First-principles data

DFT-PBEsol gives Ruddlesden-Popper-type Ca$_{4}$Zr$_{3}$O$_{10}$ (zero applied stress) (remark: not checked against measurements; the Ruddlesden-Popper cell can't hold tilts that may lower it) an energy relative to 3 perovskite CaZrO3 + 1 rock-salt CaO of 245.7 meV per formula unit.